## Ba2HfTiRh2P4 [C222]
mBEEF results
density of states within about 0.2 eV of the Fermi energy: 0.378 states/eV per atom

## Ga₂Ag₂Sc [I4/mmm, #139]
WC results
density of states within about 0.2 eV of the Fermi energy: 0.660 states/eV per atom